{"formula": "La₂PtAu", "sg": "R-3m", "xc": "HSE", "theoretical energy gap [eV]": 0.00}
{"formula": "LaAgIn₂", "sg": "R3m", "case": "at the lattice parameters of SrAgIn₂", "xc": "optB88-vdW", "theoretical energy gap [eV]": 0.00}